| Compound | Space group | Case | Method | Remark | Result |
|---|---|---|---|---|---|
| beta-Ga2O3 | - | complex formed by zinc incorporated on the gallium sublattice and tin incorporated on the gallium sublattice, most favourable atomic arrangement for each defect charge | HSE06 | the pair may not be bound; the supercell may bias an open shell's anisotropy; not checked against measurements | lowest principal value of the elastic dipole (positive if it expands the crystal) (charge +2, Fermi level at the valence band top) 10.1 eV; middle principal value of the elastic dipole (positive if it expands the crystal) (charge +2, Fermi level at the valence band top) 14.5 eV; highest principal value of the elastic dipole (positive if it expands the crystal) (charge +2, Fermi level at the valence band top) 15.9 eV |
| AlN (aluminum nitride) | - | complex formed by zinc incorporated on the aluminum sublattice and beryllium incorporated on the aluminum sublattice, most favourable atomic arrangement for each defect charge | r²SCAN | not checked against measurements | lowest principal value of the elastic dipole (positive if it expands the crystal) (charge -1, Fermi level at the valence band top) -8.9 eV; middle principal value of the elastic dipole (positive if it expands the crystal) (charge -1, Fermi level at the valence band top) 3.8 eV; highest principal value of the elastic dipole (positive if it expands the crystal) (charge -1, Fermi level at the valence band top) 4.1 eV |
| polar orthorhombic HfO2 | Pca21, #29 | complex formed by strontium incorporated on the hafnium sublattice and strontium incorporated on the hafnium sublattice, most favourable atomic arrangement for each defect charge | DD-r2SCAN | the supercell may bias an open shell's anisotropy; not checked against measurements | lowest principal value of the elastic dipole (positive if it expands the crystal) (charge -1, Fermi level at the valence band top) 31.0 eV; middle principal value of the elastic dipole (positive if it expands the crystal) (charge -1, Fermi level at the valence band top) 40.9 eV; highest principal value of the elastic dipole (positive if it expands the crystal) (charge -1, Fermi level at the valence band top) 49.5 eV |
| 3C-SiC | F-43m, #216 | complex formed by a silicon vacancy defect and arsenic incorporated on the silicon sublattice, in the energetically most favorable arrangement on its migration route | PBEsol | a rival form or path lies close; not checked against measurements | lowest principal value of the elastic dipole (positive if it expands the crystal) (charge 0) -27.3 eV; middle principal value of the elastic dipole (positive if it expands the crystal) (charge 0) -4.3 eV; highest principal value of the elastic dipole (positive if it expands the crystal) (charge 0) 4.4 eV |
| GaN (gallium nitride) | - | complex formed by manganese incorporated on the gallium sublattice and calcium incorporated on the gallium sublattice, most favourable atomic arrangement for each defect charge | r²SCAN | not checked against measurements | lowest principal value of the elastic dipole (positive if it expands the crystal) (charge 0) 6.8 eV; middle principal value of the elastic dipole (positive if it expands the crystal) (charge 0) 12.7 eV; highest principal value of the elastic dipole (positive if it expands the crystal) (charge 0) 16.6 eV |
| cubic Y2O3 | Ia-3 | Ge on Y's site next to interstitial O, in its lowest form at each charge | DD-r2SCAN | not checked against measurements | lowest principal value of the elastic dipole (positive if it expands the crystal) (charge +1, Fermi level at the valence band top) -8.9 eV; middle principal value of the elastic dipole (positive if it expands the crystal) (charge +1, Fermi level at the valence band top) -7.5 eV; highest principal value of the elastic dipole (positive if it expands the crystal) (charge +1, Fermi level at the valence band top) -1.7 eV |
| HfSiO4 | I41/amd | vanadium (V, which isn't a vacancy) on Hf's site, in its lowest form at each charge | DD-r2SCAN | the supercell may bias an open shell's anisotropy; not checked against measurements | lowest principal value of the elastic dipole (positive if it expands the crystal) (charge -2, Fermi level at the valence band top) 6.0 eV; middle principal value of the elastic dipole (positive if it expands the crystal) (charge -2, Fermi level at the valence band top) 7.5 eV; highest principal value of the elastic dipole (positive if it expands the crystal) (charge -2, Fermi level at the valence band top) 14.1 eV |
| alpha-Al2O3 | R-3c | F on O's site next to Zn on Al's site, in its lowest form at each charge | DD-r2SCAN | not checked against measurements | lowest principal value of the elastic dipole (positive if it expands the crystal) (charge -2, Fermi level at the valence band top) 5.1 eV; middle principal value of the elastic dipole (positive if it expands the crystal) (charge -2, Fermi level at the valence band top) 25.7 eV; highest principal value of the elastic dipole (positive if it expands the crystal) (charge -2, Fermi level at the valence band top) 30.4 eV |
| Si2N2O | Cmc21 | Al on Si's site next to Al on Si's site, in its lowest form at each charge | DD-r2SCAN | the supercell may bias an open shell's anisotropy; not checked against measurements | lowest principal value of the elastic dipole (positive if it expands the crystal) (charge -1, Fermi level at the valence band top) 8.5 eV; middle principal value of the elastic dipole (positive if it expands the crystal) (charge -1, Fermi level at the valence band top) 15.3 eV; highest principal value of the elastic dipole (positive if it expands the crystal) (charge -1, Fermi level at the valence band top) 18.6 eV |
| monoclinic ZrO2 | - | complex formed by titanium incorporated on the zirconium sublattice and silicon incorporated on the zirconium sublattice, most favourable atomic arrangement for each defect charge | DD-r2SCAN | the supercell may bias an open shell's anisotropy; not checked against measurements | lowest principal value of the elastic dipole (positive if it expands the crystal) (charge -1, Fermi level at the valence band top) -10.5 eV; middle principal value of the elastic dipole (positive if it expands the crystal) (charge -1, Fermi level at the valence band top) -1.0 eV; highest principal value of the elastic dipole (positive if it expands the crystal) (charge -1, Fermi level at the valence band top) 6.3 eV |
| HfZrO4 | Pc | Al on Hf's site next to Ta on Hf's site, an ordered alloy, in its lowest form at each charge | DD-r2SCAN | the supercell may bias an open shell's anisotropy; not checked against measurements | lowest principal value of the elastic dipole (positive if it expands the crystal) (charge +1, Fermi level at the valence band top) -13.1 eV; middle principal value of the elastic dipole (positive if it expands the crystal) (charge +1, Fermi level at the valence band top) -10.1 eV; highest principal value of the elastic dipole (positive if it expands the crystal) (charge +1, Fermi level at the valence band top) -2.8 eV |
| zinc-blende ZnS | F-43m | Al on Zn's site next to interstitial H, in its lowest form at each charge | DD-r2SCAN | not checked against measurements | lowest principal value of the elastic dipole (positive if it expands the crystal) (charge 0) -1.8 eV; middle principal value of the elastic dipole (positive if it expands the crystal) (charge 0) 1.8 eV; highest principal value of the elastic dipole (positive if it expands the crystal) (charge 0) 1.8 eV |
| beta-Si3N4 | - | complex formed by titanium incorporated on the silicon sublattice and phosphorus incorporated on the silicon sublattice, most favourable atomic arrangement for each defect charge | r²SCAN | the supercell may bias an open shell's anisotropy; not checked against measurements | lowest principal value of the elastic dipole (positive if it expands the crystal) (charge 0) 3.3 eV; middle principal value of the elastic dipole (positive if it expands the crystal) (charge 0) 9.5 eV; highest principal value of the elastic dipole (positive if it expands the crystal) (charge 0) 16.0 eV |
| α-quartz SiO2 | - | complex formed by sulfur incorporated on the oxygen sublattice and phosphorus incorporated on the silicon sublattice, most favourable atomic arrangement for each defect charge | HSE06 | not checked against measurements | lowest principal value of the elastic dipole (positive if it expands the crystal) (charge -1, Fermi level at the valence band top) 3.6 eV; middle principal value of the elastic dipole (positive if it expands the crystal) (charge -1, Fermi level at the valence band top) 7.0 eV; highest principal value of the elastic dipole (positive if it expands the crystal) (charge -1, Fermi level at the valence band top) 10.5 eV |
| ZnTe (zinc telluride) | - | complex formed by a tellurium vacancy defect and a tellurium vacancy defect, most favourable atomic arrangement for each defect charge | r²SCAN | the pair may not be bound; not checked against measurements | lowest principal value of the elastic dipole (positive if it expands the crystal) (charge +4, Fermi level at the valence band top) 20.9 eV; middle principal value of the elastic dipole (positive if it expands the crystal) (charge +4, Fermi level at the valence band top) 21.8 eV; highest principal value of the elastic dipole (positive if it expands the crystal) (charge +4, Fermi level at the valence band top) 22.1 eV |
| zircon-type ZrSiO4 | - | complex formed by hydrogen at an interstitial site and lanthanum incorporated on the zirconium sublattice, most favourable atomic arrangement for each defect charge | DD-r2SCAN | the pair may not be bound; not checked against measurements | lowest principal value of the elastic dipole (positive if it expands the crystal) (charge -2, Fermi level at the valence band top) 27.6 eV; middle principal value of the elastic dipole (positive if it expands the crystal) (charge -2, Fermi level at the valence band top) 30.3 eV; highest principal value of the elastic dipole (positive if it expands the crystal) (charge -2, Fermi level at the valence band top) 34.8 eV |
| Ge | - | complex formed by oxygen at an interstitial site and sulfur on a lattice site, most favourable atomic arrangement for each defect charge | DD-r2SCAN | - | lowest principal value of the elastic dipole (positive if it expands the crystal) (charge +2, Fermi level at the valence band top) 3.2 eV; middle principal value of the elastic dipole (positive if it expands the crystal) (charge +2, Fermi level at the valence band top) 4.8 eV; highest principal value of the elastic dipole (positive if it expands the crystal) (charge +2, Fermi level at the valence band top) 14.9 eV |
| zinc-blende GaAs | F-43m | interstitial N, in its lowest form at each charge | r²SCAN | the spin is unsure | lowest principal value of the elastic dipole (positive if it expands the crystal) (charge +1, Fermi level at the valence band top) -4.1 eV; middle principal value of the elastic dipole (positive if it expands the crystal) (charge +1, Fermi level at the valence band top) 7.7 eV; highest principal value of the elastic dipole (positive if it expands the crystal) (charge +1, Fermi level at the valence band top) 13.6 eV |
| cubic BAs | - | copper incorporated on the boron sublattice, most favourable atomic arrangement for each defect charge | r²SCAN | not checked against measurements | lowest principal value of the elastic dipole (positive if it expands the crystal) (charge -1, Fermi level at the valence band top) 4.6 eV; middle principal value of the elastic dipole (positive if it expands the crystal) (charge -1, Fermi level at the valence band top) 12.4 eV; highest principal value of the elastic dipole (positive if it expands the crystal) (charge -1, Fermi level at the valence band top) 12.4 eV |